DFT results

According to r²SCAN ΔSCF on r²SCAN+rVV10 geometries, an F atom (bonded to C, and to Ti of the surface; one of 2 alike) of intact adsorbed CF3COOH on clean (100) surface of TiN (coverage = 0.86/nm2) (remark: not checked against measurements; at best metastable, as a reacted form is lower) has a core-level F 1s binding-energy shift (relative to F bonded to C in gaseous CF3COOH, after adding the adsorbate-free surface's work function) of -2.66 eV, an initial-state part of the F 1s shift (relative to F bonded to C in gaseous CF3COOH, after adding the adsorbate-free surface's work function) of -0.21 eV and a final-state (screening) part of the F 1s shift (relative to F bonded to C in gaseous CF3COOH, after adding the adsorbate-free surface's work function) of -2.45 eV.